Simulation summary

Within r²SCAN+rVV10, C9H11N3S2 in P-1 is found to have a me* at 19° from the ab-plane normal of 1.3 m₀, an electron effective mass m* along a direction tilted 11° from the reciprocal axis a* of 2.0 m₀ and an electron effective mass me* (12° off the b-axis) of 3.0 m₀.

Within r²SCAN, orthorhombic Sr2ScInS5 in #36 is found to have an electron effective mass along the a axis of 0.36 m₀, an electron effective mass me* along the c direction of 0.70 m₀ and an electron m* (∥ b) of 2.4 m₀.

Within r²SCAN+U+rVV10, triclinic C14H26MnO20S2 in #2 is found to have an electron effective mass me* (13° off the b-axis) of 2.5 m₀ and an electron effective mass m* along a direction tilted 13° from the reciprocal axis a* of 3.5 m₀.

Within r²SCAN+U, hexagonal Ba3Mn2ZrO9 in #194 is found to have a me* (∥ ab) of 18 m₀ and an electron effective mass me* along the c direction of 22 m₀.

orthorhombic LiNiPtO4 in #74 was studied in r²SCAN+U, where its electron effective mass along the a axis equals 0.77 m₀, its electron m* (∥ b) equals 1.9 m₀ and its electron effective mass me* along the c direction equals 14 m₀.

triclinic Bi4O7 in #2 was studied in r²SCAN, where its me* (11° from [001]) equals 0.73 m₀, its electron effective mass m* along a direction tilted 33° from the reciprocal axis a* equals 1.4 m₀ and its electron effective mass me* (32° off the b-axis) equals 3.0 m₀.

Tm2O2Se in P-3m1 was studied in r²SCAN, where its me* (∥ ab) equals 0.57 m₀ and its electron effective mass me* along the c direction equals 0.71 m₀.

triclinic BaCa2AgF8 in #2 was studied in r²SCAN, where its electron effective mass at 2° from [1−10] equals 7.8 m₀.

Within r²SCAN, rhombohedral Rb2Pb(SeO4)2 in #166 is found to have a me* (∥ ab) of 0.45 m₀ and an electron effective mass me* along the c direction of 2.9 m₀.

Within r²SCAN+U, orthorhombic Mn2O(PO4)2 in #62 is found to have an electron m* (∥ b) of 1.4 m₀ and an electron effective mass me* along the c direction of 2.5 m₀.

Within r²SCAN+rVV10, monoclinic NaBeInCl4 in #11 is found to have an electron effective mass me* along the c direction of 0.76 m₀, an electron m* (∥ b) of 1.1 m₀ and an electron effective mass perpendicular to the bc plane of 1.1 m₀.

Within r²SCAN, orthorhombic RhPSe in #61 is found to have an electron effective mass along the a axis of 0.32 m₀, an electron effective mass me* along the c direction of 0.40 m₀ and an electron m* (∥ b) of 0.51 m₀.